DFT results

When Ag2TeCl6 [No. 146] (R3 configuration, 33% heteroatomic pairs) is calculated with r2SCAN+D3(BJ) (remark: doubtful: a label or description may not fit the structure that was computed), the relative energy vs. the R-3 ordering with 67% heteroatomic pairs is 45.06 meV atom⁻¹.

We ran DFT-PBEsol on BaGa2GeO6 [No. 146] (R3 configuration, 33% heteroatomic pairs) and found that its relative energy vs. the R-3 ordering with 67% heteroatomic pairs is 76.23 meV atom⁻¹.